Computed values

We ran r²SCAN on r²SCAN+rVV10 geometries on a Ru atom (in C5H5O3Ru; bonded to 3 C, and to 2 O of the surface) of the adsorbed product of the step O-Ru(C5H5)* + O3 → O-Ru(C5H5O3)* (earlier: RuCp2 binds at O-H and loses Cp as CpH) on α-cristobalite SiO2(101) with 4.9 single silanols per nm² (coverage 0.61 per nm²) (remark: the product may have lower forms) and found that its ground-state Bader charge of Ru is 0.91 e, its QTAIM charge of Ru in the presence of the core hole, including the hole's charge is 0.77 e, its ground-state local spin moment of Ru is 1.80 μ_B, its Ru local magnetic moment (spin part, with core hole) is 1.31 μ_B and its extra electrons in the adsorbate's Bader volumes with the core hole relative to the ground state (overestimate of charge transfer) is 0.41. When Cd on Si's site in zinc-blende SiGe (space group F-43m) (an ordered alloy, charge 0, spin 1, about C3v symmetry, nucleus: Si with 4 Ge at 2.40 Å, 5.96 Å from the atom with the most spin, mean of 6 alike) is calculated with r²SCAN on HSE06 geometries (remark: the ground state is unsure; probably depends on the cell's size), the Voronoi spin population of the atom is 0.018 electrons. When an O vacancy with added S near the interface of amorphous La2O3 on amorphous SiO2 (0.5 Å into the amorphous La2O3 from interface 1) is calculated with DFT-HSE06 (remark: one site in one model; its depth differs with its charge; this method missed its lab check), the Fermi-contact term A_iso for Si-29, atom of highest spin density, q = -1 is -1127.1 MHz. When the protolytic elimination of HF from Al(CH3O)2F + CH3OH to form Al(CH3O)3 in the gas phase is calculated with ωB97X-D3(BJ), the r_Al–O (new bond in product 1) is 1.68 angstrom, the Mayer bond order between the newly bonded Al and O atoms in the first product is 1.18, the Hirshfeld charge q(Al) in the first product is 0.71 e, the newly formed H–F bond distance in product 2 is 0.93 angstrom and the Mayer bond order of the second product's new hydrogen–fluorine bond is 0.97. When the dissociative (e,2e) reaction of gas-phase OsOCl4 leading to neutral OsOCl3 and the Cl⁺ ion is calculated with CCSD(T)//ωB97X-D3(BJ) (remark: not checked against measurements; some of this molecule's thresholds have a large triples correction), the thermodynamic energy threshold E_thr at 0 K is 15.27 eV. When N substituting for O near the a-HfO2/a-InGaZn4O7 interface (1.9 Å into the amorphous InGaZn4O7 from interface 2, at a site bonded to 1 Ga + 1 In + 2 Zn, Fermi level at the VBM of amorphous InGaZn4O7, against N2 molecules and O2 molecules) is calculated with DFT-r2SCAN (remark: one site in one model; a nearby site is lower; a lower state of another sort isn't counted; includes a wider rearrangement of the stack; not converged with the cell's size; not checked against measurements), the defect formation energy in charge state +5 is -0.41 eV and the defect formation energy in charge state +4 is 0.73 eV. We ran DFT-r2SCAN on an O atom (bonded to 1 In, 1 Ga and 1 Zn; 3.37 Å from the defect) at interstitial H (charge -1; as a hydroxyl; nearest metals Zn at 2.3 Å, In at 2.4 Å, In at 2.5 Å, In at 3.0 Å and In at 3.2 Å) in amorphous In-Ga-Zn-O (In:Ga:Zn = 3:1:1) (remark: not checked against measurements; a learned potential made the glass; it may ionize in a larger cell; metals trap two of the electrons, and in HSE06 such forms are almost never as stable as charge +1; without the cell's charged background, about 0.2 eV higher per unit of positive charge; with the core hole its sign may differ) and found that its initial-state O 1s binding energy relative to the average for oxygen in the defect-free film is -0.27 eV and its change in the atom's initial-state O 1s binding energy on introducing the defect is -0.10 eV. When gaseous SnH2(OH)2 (name: dihydridodihydroxotin) is calculated with binary-encounter-Bethe (BEB) theory on G0W0 levels//ωB97X-D3(BJ) (remark: not checked against measurements), the total electron ionization cross section at 100 eV is 8.32 Å², the total electron ionization cross section at 200 eV is 6.76 Å², the total electron ionization cross section at 500 eV is 4.04 Å² and the total electron ionization cross section at 1000 eV is 2.47 Å².